When B20 CoSi (-2.4% uniaxial strain along [110]) is calculated with GFN1-xTB (tight binding), the strain energy is 4.279 meV/atom and the uniaxial stress (+ tensile, − compressive) is -4.936 GPa. When tetragonal MoMnFeAl (space group P4mm) (+3.6% biaxial strain in the (100) plane) is calculated with LAK, the average volume per atom is 13.6 A^3/atom. When cubic HfIrCuIn (space group F-43m) is calculated with PET-OMAD-S (machine-learned potential), the K0 is 167 GPa. When tetragonal Fe3Ni2 (space group I4/mmm) is calculated with hybrid DFT (HSE06), the electronic DOS in a window of about ±0.4 eV centered on the Fermi energy is 0.514 states/eV per atom, the DOS spin polarization near EF is -59.40 % and the maximum atom-resolved spin moment is 3.226 Bohr magnetons. In experiments on Fe0.6Ni0.4 (alloy, Fm-3m), the ordered moment is 2.44 μB (polycrystal, for Fe, 298 K, disordered, neutron scattering). When W2CuGa (space group Pmmm) is calculated with DFT (r2SCAN), the crystallographic density Dx is 14.35 g/cc, the average nearest-neighbor distance ⟨dNN⟩ is 2.635 Å, the a-axis length is 2.673 Å, the lattice constant b is 4.107 Å, the c is 5.280 Å and the mean W-site bond distance (CN = 12) is 2.741 Å. We ran PET-MAD-S 1.6 (machine-learned potential) on Al2NP (space group Pmn21) (-1% biaxial strain in the (001) plane) and found that its average volume per atom is 14.5 A^3/atom. When orthorhombic InAlPAs (space group Pmm2) (+1.5% uniaxial strain along [001], other dimensions held) is calculated with M05, the theoretical minimum direct band gap is 2.334 eV. When hexagonal W3Ta2C5 (space group P-6m2) is calculated with vdW-DF2, the theoretical Eg is 0.00 eV.